Calculated properties

- reaction Al(N(CH₃)₂)3* → Al(N(CH₃)₂)2* + N(CH₃)₂* on Al/Ni-terminated NiAl(110) precovered with 3.7 PF₃ per nm², 1.64 nm² cell: optB88-vdW//rev-vdW-DF2 (remark: the same calculation in rev-vdW-DF2 missed its lab check on clean surfaces' barriers; the layer rearranges into a higher form than its reference, and a lower one may exist) forward barrier E_a,fwd, referenced to the adsorbed reactant 0.93 eV
- Ir(CO)₃* → Ir(CO)₂* + CO* on Ir(100): RPBE//rev-vdW-DF2 forward barrier E_a,fwd, referenced to the adsorbed reactant 0.02 eV
- reaction Rh(MeCp)(chd)* → Rh(cyclo[C(CH2)CHCHCHCH])(chd)* + H* on Rh(111) precovered with 7.6 O per nm², 1.57 nm² cell, chd: 1,3-cyclohexadiene: optB88-vdW//rev-vdW-DF2 (remark: the same calculation in rev-vdW-DF2 missed its lab check on clean surfaces' barriers; includes a transfer of charge that depends on the cell, and is probably overstated; the layer has a lower arrangement that the search missed; the barrier may be too high, as the path starts above the reactants' lowest state; the layer rearranges into a higher form than its reference, and a lower one may exist; the search may have missed a lower arrangement of the layer) forward barrier E_a,fwd, referenced to the adsorbed reactant 1.19 eV
- *SiBrCl → *SiCl + *Br on Mo₅Si₃(110) (Si-terminated): optB88-vdW//rev-vdW-DF2 (remark: the same calculation in rev-vdW-DF2 missed its lab check) forward barrier E_a,fwd, referenced to the adsorbed reactant 0.60 eV
- the reaction C2* → 2 C* on Al/Ru-terminated RuAl(110): rev-vdW-DF2 (remark: this method missed its lab check) forward barrier E_a,fwd, referenced to the adsorbed reactant 1.11 eV
- SiH₂Cl₂* → SiHCl₂* + H* on the Ni-terminated (100) surface of δ-Ni₂Si (b < a < c setting) with 2.9 PF₃/nm² preadsorbed, 1.05 nm² cell: RPBE//rev-vdW-DF2 (remark: the layer rearranges into a higher form than its reference, and a lower one may exist; it may split as it lands) forward barrier E_a,fwd, referenced to the adsorbed reactant 0.05 eV
- reaction Ru(cymene)(chd)* → Ru(cymene)* + chd* on Ru(0001) precovered with 5.7 NH per nm², 1.59 nm² cell, chd: 1,3-cyclohexadiene, cymene: p-cymene: RPBE//rev-vdW-DF2 (remark: the barrier may be too high, as the path starts above the reactants' lowest state; the reactant is unbound in this method, so this means little) forward barrier E_a,fwd, referenced to the adsorbed reactant 3.42 eV
- the reaction Si3H8* → SiH3SiH2* + SiH3* on Ru/Si-terminated CsCl-type RuSi(110) precovered with 6.2 CO per nm², 0.97 nm² cell: r2SCAN+rVV10//rev-vdW-DF2 (remark: the same calculation in rev-vdW-DF2 missed its lab check on clean surfaces' barriers; it may split as it lands; the barrier may be too high, as the path starts above the reactants' lowest state; the saddle has no imaginary mode on a rigid slab; the surface itself rearranges) forward barrier E_a,fwd, referenced to the adsorbed reactant 1.04 eV
- NO(ad) → N(ad) + O(ad) on the Al-terminated D0₂₃ ZrAl₃(110) slab: r2SCAN+rVV10//rev-vdW-DF2 (remark: the same calculation in rev-vdW-DF2 missed its lab check) forward barrier E_a,fwd, referenced to the adsorbed reactant 0.21 eV
- reaction C2* → 2 C* on Al/Co-terminated CoAl(110) precovered with 14.3 Al per nm², 0.91 nm² cell: RPBE//rev-vdW-DF2 (remark: an adsorbed state may be short-lived; the barrier may be too high, as the path starts above the reactants' lowest state; the surface itself rearranges) forward barrier E_a,fwd, referenced to the adsorbed reactant 1.10 eV
- elementary step cyclo[C(CH₃)CH₂CH₂CH₂CH₂]* → cyclo[C(CH₃)CH₂CH₂CH₂CH]* + H* on Si-terminated HfSi (210), axes b < c < a: r2SCAN+rVV10//rev-vdW-DF2 (remark: the same calculation in rev-vdW-DF2 missed its lab check) forward barrier E_a,fwd, referenced to the adsorbed reactant 0.51 eV
- the reaction SiH2Cl2* → SiHCl2* + H* on Co/Si-terminated CoSi(100) precovered with 3.4 CO per nm², 1.17 nm² cell: RPBE//rev-vdW-DF2 forward barrier E_a,fwd, referenced to the adsorbed reactant 0.32 eV, reverse activation barrier from the separately adsorbed products 0.13 eV, apparent activation energy relative to the gas-phase reactant -0.37 eV
- reaction Co(cyclo[CCHCHCHCH])(CO)2* → Co(CO)2* + cyclo[CCHCHCHCH]* on Co/Si-terminated CoSi2(110): r2SCAN+rVV10//rev-vdW-DF2 (remark: the same calculation in rev-vdW-DF2 missed its lab check) forward barrier E_a,fwd, referenced to the adsorbed reactant 0.89 eV
- dissociation of Mo(NH₃)(PF₃)₄* into Mo(NH₃)(PF₃)₃* and PF₃* on Mo/N-terminated β-Mo₂N(001): r2SCAN+rVV10//rev-vdW-DF2 (remark: the same calculation in rev-vdW-DF2 missed its lab check; only an estimate, as no saddle converged) forward barrier E_a,fwd, referenced to the adsorbed reactant 0.27 eV
- the reaction Rh(CH2CHCH2)(CO)2* → Rh(CO)2* + CH2CHCH2* on Si-terminated MnP-type RhSi(011) (axes b < a < c) precovered with 12.6 H per nm², 1.58 nm² cell: RPBE//rev-vdW-DF2 (remark: the layer rearranges into a higher form than its reference, and a lower one may exist; the surface itself rearranges; only an estimate, as no saddle converged; the reactant is unbound in this method, so this means little) forward barrier E_a,fwd, referenced to the adsorbed reactant 0.29 eV
- the reaction Al(N(CH3)2)Cl* → Al(N(CH3)2)* + Cl* on Al/Cu-terminated θ-CuAl2(101): optB88-vdW//rev-vdW-DF2 (remark: the same calculation in rev-vdW-DF2 missed its lab check) forward barrier E_a,fwd, referenced to the adsorbed reactant 0.78 eV
- Hf(NH)I* → HfI* + NH* on Hf/N-terminated HfN(100): optB88-vdW//rev-vdW-DF2 (remark: the same calculation in rev-vdW-DF2 missed its lab check; the saddle is mainly another motion than the bond's breaking) forward barrier E_a,fwd, referenced to the adsorbed reactant 2.79 eV
- reaction Ti(CH3)Cp2* → TiCp2* + CH3* on Si/Ti-terminated Ti5Si3(0001): rev-vdW-DF2 (remark: this method missed its lab check; the program warned about an electronic state; an adsorbate's ring lies on the surface, and has nearly left its metal) forward barrier E_a,fwd, referenced to the adsorbed reactant 0.62 eV
- loss of one H atom from adsorbed H₂O to the Mo(321) surface, leaving OH* and H*, at a CH₂CHCH₂ precoverage of 2.7 per nm², 1.11 nm² cell: r2SCAN+rVV10//rev-vdW-DF2 (remark: the same calculation in rev-vdW-DF2 missed its lab check on clean surfaces' barriers; the layer rearranges into a higher form than its reference, and a lower one may exist) forward barrier E_a,fwd, referenced to the adsorbed reactant 0.16 eV
- the reaction AlI3* → AlI2* + I* on Al/Sc-terminated Al3Sc(111) precovered with 7.7 Br per nm², 1.16 nm² cell: r2SCAN+rVV10//rev-vdW-DF2 (remark: the same calculation in rev-vdW-DF2 missed its lab check on clean surfaces' barriers) forward barrier E_a,fwd, referenced to the adsorbed reactant 1.75 eV, apparent activation energy relative to the gas-phase reactant 1.00 eV
- dissociation of surface-bound SiCl₃OCH(CH₂N(CH₃)₂)(CH₃) into surface-bound SiCl₂OCH(CH₂N(CH₃)₂)(CH₃) and Cl on Ni/Si-terminated NiSi(010) (axes b < a < c): optB88-vdW//rev-vdW-DF2 (remark: the same calculation in rev-vdW-DF2 missed its lab check; the surface itself rearranges; it probably has a faster way to split; DFT didn't follow the whole path) forward barrier E_a,fwd, referenced to the adsorbed reactant 0.73 eV, apparent activation energy relative to the gas-phase reactant -0.73 eV
- TaSi₂(101̄2) surface reaction TaBr₅* → TaBr₄* + Br* (Si-terminated slab, 11.8 at./nm² of preadsorbed Si), 1.53 nm² cell: rev-vdW-DF2 (remark: this method missed its lab check on clean surfaces' barriers) forward barrier E_a,fwd, referenced to the adsorbed reactant 0.11 eV, apparent activation energy relative to the gas-phase reactant -1.42 eV
- reaction Pt(CH3)3(Cp)* → Pt(cyclo[CCHCHCHCH])(CH3)3* + H* on Si-terminated PtSi(011) (axes b < a < c) precovered with 5.7 Cl per nm², 1.58 nm² cell: r2SCAN+rVV10//rev-vdW-DF2 (remark: the same calculation in rev-vdW-DF2 missed its lab check on clean surfaces' barriers; the surface itself rearranges; the layer rearranges into a higher form than its reference, and a lower one may exist) forward barrier E_a,fwd, referenced to the adsorbed reactant 1.34 eV, apparent activation energy relative to the gas-phase reactant 0.85 eV
- decomposition of adsorbed AlF to Al and F adatoms over aluminum-terminated Ni₂Al₃(101̄1): rev-vdW-DF2 (remark: this method missed its lab check) forward barrier E_a,fwd, referenced to the adsorbed reactant 0.62 eV, apparent activation energy relative to the gas-phase reactant -1.41 eV